DFT results

Calculations on Rh₂CuSe₄ in I4₁/amd with LDA yield a density of electronic states g(E) within roughly 0.4 eV on either side of the Fermi level of 0.439 states/eV per atom. Calculations on a vanadium atom occupying a niobium lattice site in ordered Ta₀.₅Nb₀.₅C in P6̄m2 (1 in 8) with GGA-PBE yield a density of electronic states g(E) within roughly 0.4 eV on either side of the Fermi level of 0.412 states/eV per atom.